With r2SCAN (VASP), we obtain for Zr_Au at the ISF on the (111) plane in cubic gold (Au) (Fm-3m) (remark: not checked against measurements) a segregation energy at the site closest to the fault plane (negative = bound) of 0.039 eV and an E_seg at the most stable site near the fault, negative for binding of 0.003 eV. With RPBE on rescaled rev-vdW-DF2 geometries, we obtain for Hf in place of one Si atom in the top plane of the Si-terminated MnP-type RhSi(011) surface (axes b < a < c) (remark: the same calculation in rev-vdW-DF2 missed its lab check on pure metals; reference state: a whole plane shifted sideways, so it may depend on the slab's size) a segregation energy E_seg with respect to the same type of site at a depth of 4.2 Å (negative if this site is favoured) of -0.65 eV. With PBEsol on r2SCAN geometries, we obtain for substitutional Al on the W site at a stacking fault on the (110) plane in tetragonal tungsten disilicide (WSi2) (I4/mmm) (R = 1/4[1-11]) (remark: not checked against measurements) a segregation energy at the site closest to the fault plane (negative = bound) of -0.213 eV. Calculations on Ga substituting for Si at the (0001) triple Shockley-type stacking fault, (5,3) in Zhdanov notation, in hexagonal silicon carbide (SiC) (P63mc) (4H, Zhdanov sequence towards the Si face, q = -1) with HSE06 on r2SCAN geometries (VASP) (remark: not checked against measurements; uncertain by about 0.01 eV from the potential step across the fault) yield a segregation energy (on the site nearest the fault plane, negative if bound, from the bulk's hexagonal site, from the side of the polar fault on which the guest's energy is lower) of 0.139 eV and a segregation energy (on the lowest site near the fault, negative if bound, from the bulk's hexagonal site, from the side of the polar fault on which the guest's energy is lower) of 0.063 eV. With PBEsol on r2SCAN geometries, we obtain for Pd on Ti's site at the coherent twin boundary through the cations on (111) in TiN (Fm-3m) (remark: not checked against measurements; the reference site may not be converged; a lower structure may be missing) a segregation energy at the site closest to the fault plane (negative = bound) of -0.319 eV. Calculations on Ag_Mo at the unstable stacking fault along the 1/2[1-11] slip path on (110) in cubic molybdenum (Mo) (Im-3m) with r2SCAN (remark: not checked against measurements) yield a segregation energy at the site closest to the fault plane (negative = bound) of -0.884 eV and a change in fault energy per 1% of sites, estimated for a dilute random solid solution of -42.7 mJ/m². Calculations on interstitial Li at the coherent twin boundary on (111) in C (Fd-3m) (charge +1) with PBEsol on r2SCAN geometries (remark: not checked against measurements) yield a segregation energy at the lowest-energy site in the fault (negative = bound) of -0.944 eV. With BEEF-vdW on rescaled rev-vdW-DF2 geometries, we obtain for W-doped Ti(0001) (one substitutional W in the topmost layer) (remark: the same calculation in rev-vdW-DF2 missed its lab check on pure metals; magnetic, but relaxed without spin; reference state: magnetic, but relaxed without spin) a segregation energy E_seg with respect to the same type of site at a depth of 4.5 Å (negative if this site is favoured) of -0.04 eV. Calculations on O on N's site at the I1 stacking fault on (0001) in GaN (P63mc) (charge +1) with HSE06 on r2SCAN geometries (remark: not checked against measurements) yield a dopant segregation energy at the site closest to the fault plane, taken from the side of the polar fault with the lower dopant energy, negative values meaning segregation is favored of 0.078 eV and a dopant segregation energy at the most favorable site near the fault, taken from the side of the polar fault with the lower dopant energy, negative values meaning segregation is favored of -0.004 eV. Calculations on W in place of one N atom 0.8 Å below the N-terminated ε-TaN(10-11) surface (W shifts off the site during geometry optimization) with RPBE on rescaled rev-vdW-DF2 geometries (remark: the same calculation in rev-vdW-DF2 missed its lab check on pure metals; reference state: metastable, as a structure with a displaced host atom lies over 1 eV lower) yield a segregation energy E_seg with respect to the same type of site at a depth of 4.8 Å (negative if this site is favoured) of -6.09 eV. With r2SCAN+rVV10 on rescaled rev-vdW-DF2 geometries, we obtain for Mo substituting for one Si atom at a depth of 2.7 Å in Si-terminated IrSi(011) (c > a > b cell setting) (remark: the same calculation in rev-vdW-DF2 missed its lab check on pure metals; a whole plane shifted sideways, so it may depend on the slab's size; reference state: a whole plane shifted sideways, so it may depend on the slab's size) a segregation energy E_seg with respect to the same type of site at a depth of 4.5 Å (negative if this site is favoured) of -0.15 eV. With r2SCAN (VASP), we obtain for a substitutional indium atom occupying the germanium site at the (0001) stacking fault of type I3 (T2) in hexagonal germanium (Ge) (P63/mmc) (net charge -1 e) (remark: not checked against measurements) a segregation energy at the site closest to the fault plane (negative = bound) of 0.004 eV. With PBEsol on r2SCAN geometries, we obtain for Ti replacing Sc at the coherent twin interface with (111) twin plane in cubic scandium trialuminide (Al3Sc) (Pm-3m) (remark: not checked against measurements; the reference site may not be converged) a segregation energy at the site closest to the fault plane (negative = bound) of 0.037 eV and an E_seg at the most stable site near the fault, negative for binding of 0.028 eV. With r2SCAN, we obtain for La replacing Rh at the coherent twin interface with (111) twin plane in cubic metallic rhodium (Rh) (Fm-3m) (remark: not checked against measurements) a segregation energy at the site closest to the fault plane (negative = bound) of -0.047 eV and an E_seg at the most stable site near the fault, negative for binding of -0.155 eV. With RPBE on r2SCAN geometries, we obtain for substitutional Pd solute on the Ru site at the (0001) growth fault (I1) in hexagonal ruthenium metal (Ru) (P63/mmc) (remark: not checked against measurements; the reference site may not be converged) a segregation energy at the site closest to the fault plane (negative = bound) of -0.272 eV. With r2SCAN+rVV10 on rescaled rev-vdW-DF2 geometries, we obtain for the W_Co defect 0.1 Å beneath the Co/Si-terminated (100) surface of CoSi (remark: the same calculation in rev-vdW-DF2 missed its lab check on pure metals; the slab may have a lower magnetic state) a segregation energy E_seg with respect to the same type of site at a depth of 4.3 Å (negative if this site is favoured) of -0.56 eV.